Nb4Co5NiAl2 (Amm2) by HSE06 (remark: doubtful: the cell and its end members may not have kept one structure) → ΔE_mix vs. P63/mmc Nb2Co3Al and P63/mmc Nb2Ni3Al -11.38 meV atom⁻¹
Nb4CoNi5Al2 (Amm2) by r2SCAN (remark: doubtful: the cell and its end members may not have kept one structure) → ΔE_mix vs. P63/mmc Nb2Co3Al and P63/mmc Nb2Ni3Al -4.840 meV atom⁻¹